According to HSE06-D3(BJ)//r2SCAN+rVV10, the etch step (*O)SiF3 + H(g) → *O• + SiHF3(g) (H• breaking the last Si-O back bond, from the Si side; once the site has reacted with 2 HF) on amorphous SiO₂ surface with an F coverage of 4.1 nm⁻² (at a site where one Si atom starts bonded to F at 1.56, F at 1.57, F at 1.57, O at 1.60 Å, 1.45 nm² cell) (remark: not checked against measurements; one patch of a glass that a learned potential made; one site of one small amorphous model; the surface is metastable, as it has a lower form) has an adsorption energy before reaction (negative if bound) of -0.04 eV.